At the r2SCAN+SOC level, the Cd_Nb defect (site 2 of 2) in monoclinic Nb₆C₅ (C2/m) (1 in 18) (remark: doubtful: it includes the strain energy of another functional's geometry) shows a substitution energy of 4.39 eV. According to PET-OMat-S (machine-learned potential), the C_N defect (site 4 of 4) in Mg₂SnSiN₄ (P2₁) (1 in 16) has a substitution energy of 3.58 eV. According to DFT-r2SCAN, the Au_Ni defect (next to 6 Al and 6 Ni) in Ni₅Al₃ (Cmmm) (1 in 20) has a substitution energy of 0.80 eV. At the r2SCAN+rVV10+SOC level, W substituting for Ta (site 2 of 2) in Ta3Ti2VC6 (P-1) (1 in 6) (remark: doubtful: it includes the strain energy of another functional's geometry) shows a substitution energy of 1.64 eV. At the DFT-r2SCAN level, the Bi_Si defect in Co₂PdSi₂ (P4/mbm) (1 in 12) shows a substitution energy of 3.90 eV. According to rSCAN, the Y_Ir defect in IrO₂ (iridium oxide) (P4₂/mnm) (1 in 8) (remark: doubtful: it includes the strain energy of another functional's geometry) has a substitution energy of -5.79 eV. At the DFT-PBEsol level, the Hf_W defect in NbWCr₂ (P4/mmm) (1 in 8) shows a substitution energy of 0.34 eV. According to DFT-PBEsol, Al substituting for In (12-fold site) in Sc3Rh2In4 (P-6) (1 in 12) has a substitution energy of -0.33 eV. According to DFT (LDA), the Si_Cu defect in CaCuO₂ (P4/mmm) (1 in 8) (remark: doubtful: it includes the strain energy of another functional's geometry) has a substitution energy of -4.11 eV. At the r2SCAN+rVV10 level, the Al_Si defect in MnCo₂Si (P4/mmm) (1 in 8) shows a substitution energy of 0.13 eV. According to DFT (LDA), N substituting for O (site 2 of 3) in Y4S3O4 (Amm2) (1 in 12) (remark: doubtful: it includes the strain energy of another functional's geometry) has a substitution energy of 5.58 eV. According to r2SCAN+rVV10, Ni substituting for Co in CoPd3Si4 (Pm) (1 in 4) has a substitution energy of -0.03 eV. According to r2SCAN-L, Bi substituting for Si in orthorhombic Ba2SiO4 (Pnma) (1 in 4) (remark: doubtful: it includes the strain energy of another functional's geometry) has a substitution energy of 8.00 eV. According to TM, Cd substituting for Ga (site 2 of 2) in AgGa2Se4 (I-4) (1 in 10) (remark: doubtful: it includes the strain energy of another functional's geometry) has a substitution energy of 1.11 eV. According to MACE-MPA-0 (machine-learned potential), the N_S defect (site 3 of 4) in Ca₂GeS₄ (P2₁) (1 in 16) has a substitution energy of 2.96 eV. At the r2SCAN+D3(BJ) level, the Cd_Sb defect in paraelectric antimony sulfoiodide (Pnma) (1 in 8) shows a substitution energy of 0.58 eV.